With DFT (PBEsol), we obtain for Al2 Se3 [No. 167] an enthalpy of formation of -0.8 eV atom⁻¹. Experimentally, Al2 Se3 (phase not stated) has a formation enthalpy of -542.7 kJ/mol (298 K).
With r2SCAN meta-GGA, we obtain for Al1 Mo1 Nb2 [No. 131] an enthalpy of formation of -0.2 eV atom⁻¹.
Calculations on As1 Ga4 P3 [No. 166] with optB88-vdW (remark: doubtful: it includes the strain energy of another functional's geometry) yield an enthalpy of formation of 0.0 eV atom⁻¹.
Calculations on Ag1 Cu2 Ir3 Sc6 [No. 71] with r2SCAN meta-GGA yield an enthalpy of formation of -0.7 eV atom⁻¹.
Calculations on Al1 As1 Ga4 Sb4 [No. 160] with r2SCAN meta-GGA yield an enthalpy of formation of -0.3 eV atom⁻¹.
Calculations on Al2 As2 Ba1 [No. 166] with DFT (PBEsol) yield an enthalpy of formation of -0.6 eV atom⁻¹.
With optB88-vdW, we obtain for Ga1 In1 N4 Y2 [No. 38] an enthalpy of formation of -1.1 eV atom⁻¹.
With vdW-DF3-opt1, we obtain for Bi2 Ir2 S1 Se1 [No. 4] an enthalpy of formation of -0.3 eV atom⁻¹.